Ni5Ga4Al (P4/mmm) by r²SCAN -> density of states at the Fermi level 0.40 per eV per atom